First-principles data

cyclo-C(CH2CH3)CH2CH2CH2CH adsorbed on Mo(110) was studied in rev-vdW-DF2, where its shortest H–Mo bond length between adsorbate and surface equals 2.07 angstrom, its shortest C–Mo bond length between adsorbate and surface equals 2.22 angstrom, its maximum C-C bond length within the adsorbate equals 1.54 angstrom and its internal C-H bond length of the adsorbate equals 1.15 angstrom. Within TASK on r2SCAN geometries, ZnO (P63mc) with La on 2.78% of the Zn sites (1.2×10²¹ cm⁻³) (periodic array of neutral dopants, at the undoped r2SCAN lattice, no spin-orbit coupling) (remark: not checked against measurements) is found to have a number of conduction electrons per impurity atom of 1.